DFT results

Crystal; Case; Functional; Remark; Result
In-Ga-Zn oxide (amorphous, 4:1:1 metal atomic ratio); "In atom (bonded to 6 O; 3.59 Å from the defect) at an O vacancy (charge 0; the missing O was bonded to 3 In and 1 Zn; nearest metals In at 1.9 Å, In at 2.2 Å, Zn at 2.5 Å, In at 2.6 Å and Ga at 3.2 Å)"; LAK on r2SCAN geometries; "such values missed their lab check, which had only other elements; a learned potential made the glass"; quadrupole coupling C_Q of ¹¹⁵In 248 MHz
a-In₂O₃; "In atom (bonded to 6 O; 3.85 Å from the defect) at an O vacancy holding one H (charge +1; as H on metal; the missing O was bonded to 4 In; nearest metals In at 2.2 Å, In at 2.3 Å, In at 2.3 Å, In at 2.6 Å and In at 3.9 Å)"; LAK on r2SCAN geometries; "such values missed their lab check, which had only other elements; a learned potential made the glass"; quadrupole coupling C_Q of ¹¹⁵In 178 MHz
amorphous In-Ga-Zn oxide (In:Ga:Zn = 2:1:3); "In atom (bonded to 5 O; 3.20 Å from the defect) at an O vacancy holding two H (charge 0; as two H on metals; the missing O was bonded to 1 Ga and 3 Zn; nearest metals Zn at 1.9 Å, Zn at 2.0 Å, Zn at 2.5 Å, Ga at 3.2 Å and Zn at 3.3 Å)"; DFT-r2SCAN; "such values missed their lab check, which had only other elements; a learned potential made the glass; the sign means little, as η is near 1"; "quadrupole coupling C_Q of ¹¹⁵In -127 MHz; field-gradient asymmetry η 0.99"
In-Ga-Zn oxide (amorphous, 3:2:1 metal atomic ratio); In atom (bonded to 5 O at 2.07 to 2.29 Å), quenched sample no. 3, free of defects; DFT-r2SCAN; "such values missed their lab check, which had only other elements; a learned potential made the glass"; "quadrupole coupling C_Q of ¹¹⁵In 220 MHz; field-gradient asymmetry η 0.75"